Crystal	System	Theory	Bader charge of O (ground state) [e]	Bader charge of O (with the core hole, counting its charge) [e]	Adsorbate's gain of Bader electrons with the core hole (which overstates the charge transfer)
clean α-Al2O3(0001)	O atom (bonded to H and C, and to Al of the surface) of intact adsorbed MeOH, at a coverage of 0.73/nm²	r2SCAN on r2SCAN+rVV10 geometries	-1.28	-0.79	0.13